Within r²SCAN, ScGaO3 [R-3c, #167] is found to have a density of 4.660 g/cm³, a mean distance to the nearest neighbour of 1.861 Å, a lattice constant a of 5.258 Å, a lattice constant c of 14.53 Å and a mean distance from the Ga site to its 3 nearest neighbours of 1.798 Å. Sr2CdTeS6 [I4/m] was studied in GGA-PBEsol, where its density equals 4.172 g/cm³, its mean distance to the nearest neighbour equals 2.617 Å, its lattice constant a equals 6.624 Å, its lattice constant c equals 11.02 Å and its mean distance from the Te site to its 6 nearest neighbours equals 2.619 Å. cubic BaZrO3 [Pm-3m] (started as P4mm) was studied in GGA-PBEsol, where its density equals 6.285 g/cm³, its mean distance to the nearest neighbour equals 2.263 Å, its lattice constant a equals 4.181 Å and its shortest distance from Zr to another atom equals 2.090 Å. Measurements on it find a density of 6.26 g/cm³ (cubic, theoretical (X-ray) density) and a = 4.19 Å. Within GGA-PBEsol, GeSiN2O [P1, #1] (ordered P1 structure with 71% unlike-atom pairs) is found to have a density of 3.728 g/cm³ and a mean distance to the nearest neighbour of 1.699 Å. Zn3Ge3As4F4 [Imm2] was studied in GGA-PBE, where its density equals 4.424 g/cm³, its mean distance to the nearest neighbour equals 2.169 Å, its lattice constant a equals 7.898 Å, its lattice constant b equals 7.975 Å, its lattice constant c equals 9.412 Å and its mean distance from the As site to its 4 nearest neighbours equals 2.551 Å. Within GGA-PBEsol, PbSnGe2 [Pmm2, #25] is found to have a density of 8.153 g/cm³, a mean distance to the nearest neighbour of 2.843 Å, a lattice constant a of 5.451 Å, a lattice constant b of 5.581 Å, a lattice constant c of 3.154 Å and a mean distance from the Pb site to its 6 nearest neighbours of 3.059 Å. SnHfSi2O8 [P2, #3] was studied in r²SCAN, where its density equals 6.102 g/cm³, its mean distance to the nearest neighbour equals 1.821 Å, its lattice constant a equals 5.248 Å, its lattice constant b equals 5.337 Å, its lattice constant c equals 5.272 Å and its β of the conventional cell equals 117.5 °. Within rev-vdW-DF2, Sc2Pb2Se5 [P3m1, #156] (ordered P3m1 structure with 29% unlike-atom pairs) is found to have a density of 6.332 g/cm³, a mean distance to the nearest neighbour of 2.764 Å, a lattice constant a of 3.954 Å and a lattice constant c of 34.83 Å. Within GGA-PBEsol, Hf2PbSiO8 [Imm2, #44] is found to have a density of 8.606 g/cm³, a mean distance to the nearest neighbour of 1.917 Å, a lattice constant a of 6.627 Å, a lattice constant b of 6.716 Å, a lattice constant c of 6.245 Å and a mean distance from the Pb site to its 6 nearest neighbours of 2.162 Å. Fe2Ni [I4/mmm, #139] was studied in GGA-PBE, where its density equals 8.230 g/cm³, its mean distance to the nearest neighbour equals 2.490 Å, its lattice constant a equals 2.490 Å, its lattice constant c equals 11.09 Å and its mean distance from the Ni site to its 8 nearest neighbours equals 2.506 Å. Within GGA-PBEsol, antifluorite Na2Se [Fm-3m, #225] ((110) plane strained biaxially by -1%) is found to have a density of 2.721 g/cm³, a mean distance to the nearest neighbour of 2.904 Å, a shortest distance from Na to its first shell of neighbours of 2.904 Å, a longest distance from Na to its first shell of neighbours of 2.926 Å and a strain normal to the (110) plane of 0.666 %. Experiment gives unstrained Na2Se (CaF2 type, Fm-3m) a density of 2.58 g/cm³. Within GGA-PBE, simple cubic Bi (initial symmetry P21/m) is found to have a density of 9.856 g/cm³, a mean distance to the nearest neighbour of 3.278 Å, a lattice constant a of 3.278 Å and a shortest distance from Bi to another atom of 3.278 Å. In the lab, Bi (R-3m) shows a density of 9.78 g/cm³ (printed as specific gravity).